First-principles data

Calculations on TaPd (P4/nmm) with SCAN yield a mean atomic volume of 16 Å^3/atom. With r²SCAN+D3(BJ), we obtain for Ge3As2Sb (C2/m) (biaxially strained by +1.5% in the (001) plane) a mean atomic volume of 26 Å^3/atom.